DFT results

| formula | symmetry | theory | E_f [eV atom⁻¹] | expt. |
|---|---|---|---|---|
| tetragonal cesium hydrosulfide | I4/m | r²SCAN | -0.94 | CsSH (Pm-3m): formation enthalpy = -263.2 kJ/mol, or -0.9093 eV/atom |
| LaCu2BS4 | P3121 | r²SCAN | -1.10 | - |
| hexagonal Mo2Ga3S7 | P-6 | r²SCAN+rVV10 | -0.87 | - |
| orthorhombic V8O15F | Pmm2 | r²SCAN+U | -2.51 | - |
| tetragonal SnAu2BaTe4 | P-42_1c | r²SCAN | -0.63 | - |
| tetragonal SnAl2In2Te4 | P-4 | r²SCAN+rVV10 | -0.38 | - |
| trigonal BaNa2S2 | P-3m1 | HSE | -1.62 | - |
| monoclinic zirconium molybdate | C2/m | rev-vdW-DF2 | -2.47 | - |
| hexagonal Hf2B2N | P-6m2 | r²SCAN | -1.40 | - |
| LuMgPt2Bi2 | P-4m2 | r²SCAN+rVV10 | -0.81 | - |
| Cu7SnS8 | F-43m | r²SCAN | -0.36 | - |
| rhombohedral KCrTe2O6 | R3 | r²SCAN+U | -1.64 | - |
| monoclinic RhAlSr2O6 | Cm | r²SCAN | -2.41 | - |
| hexagonal CuLi2 | P6/mmm | r²SCAN | 0.04 | - |
| Ga4OSe4 | P-3m1 | r²SCAN | -0.90 | - |
| Rh3Bi2 | R-3m | r²SCAN | -0.07 | - |
| cubic Pt3Pd2Se5 | P-43m | r²SCAN | -0.30 | - |
| rhombohedral Ga2Zn2O5 | R3m | r²SCAN | -1.84 | - |
| tetragonal CrLiN2 | I-42d | SCAN | -0.61 | - |
| Ti4N3 | C2/m | r²SCAN | -1.78 | - |
| trigonal W2TeSe3 | P3m1 | r²SCAN+rVV10 | -0.46 | - |
| orthorhombic RhNi6LiH10 | Cmmm | r²SCAN | -0.03 | - |
| rhombohedral Be4GeSiSe4 | R3m | r²SCAN | -0.66 | - |
| rhombohedral SrGeSF | R-3m | r²SCAN+rVV10 | -2.25 | - |
| rhombohedral Re6ZnCu3AsTe3S7 | R3c | r²SCAN | -0.36 | - |
| orthorhombic NbCu3Te2S2 | Cmm2 | r²SCAN | -0.54 | - |
| tetragonal Al4CuSc | I4/mmm | r²SCAN | -0.38 | - |
| orthorhombic PdK2TeSe | Imm2 | vdW-DF3-opt2 | -0.86 | - |
| orthorhombic lanthanum borate | Pnma | HSE | -3.22 | - |
| ZrSnO4 | Pc | r²SCAN | -2.76 | - |
| orthorhombic PaTe5 | Cmcm | r²SCAN+rVV10 | -0.52 | - |
| hexagonal IrRhB2 | P-6m2 | r²SCAN | -0.34 | - |